Computed values

Calculations on a surface Co atom (bonded to 9 Co, and to C of the adsorbate; 0.1 Å above the adsorbate-free surface's top heavy atom; one of 3 alike) beside reacted ZnMe2 (split into CH3Zn (on Co) and CH3 (on Co)) on bare Co(0001) (coverage 1.19 per nm²) with r²SCAN ΔSCF on r²SCAN+rVV10 geometries (remark: its lab check passed, but had no case like this; its calibration, in a metal, may not carry over; other products may be lower; about the mean of a spin-split line) yield a core-level Co 2p3/2 binding energy (from the Fermi level, calibrated to one measured line) of 778.35 eV. With r²SCAN ΔSCF on r²SCAN+rVV10 geometries, we obtain for a Co atom (in a molecule with no bond to the surface; bonded to 5 C and Co; one of 2 alike) of intact adsorbed dicobalt hexacarbonyl tert-butylacetylene on hydroxylated α-Al2O3(0001), with 15.3 bridging OH per nm² (coverage 0.73 per nm²) (remark: its lab check passed, but had no case like this; its calibration, in a metal, may not carry over; less sure for a transition metal in a compound) a core-level Co 2p3/2 binding energy (from the vacuum level of the adsorbate-free surface, calibrated to one measured line) of 785.96 eV.